Simulation summary

1. Re + Ir system (two neutral atoms in free space), lowest electronic state found, relative to the separate atoms: scalar-relativistic r2SCAN (remark: not checked against measurements; lacks spin-orbit coupling, which matters here) interatomic potential at 1.1 Å 176.2 eV, interatomic potential at 1.2 Å 105.8 eV, interatomic potential at 1.3 Å 62.65 eV, interatomic potential at 1.4 Å 35.79 eV, interatomic potential at 1.5 Å 19.28 eV, interatomic potential at 1.6 Å 9.213 eV
2. Ta + Hg system (two neutral atoms in free space), lowest electronic state found, relative to the separate atoms: scalar-relativistic MP2 (remark: not checked against measurements; lacks spin-orbit coupling, which matters here) interatomic potential at 2.2 Å 1.768 eV, interatomic potential at 2.4 Å 0.527 eV, interatomic potential at 2.6 Å -0.059 eV, interatomic potential at 2.8 Å -0.251 eV
3. Os + Hg system (two neutral atoms in free space), lowest electronic state found, relative to the separate atoms: scalar-relativistic ωB97M-V (remark: not checked against measurements) interatomic potential at 1 Å 340.5 eV, interatomic potential at 1.1 Å 214.9 eV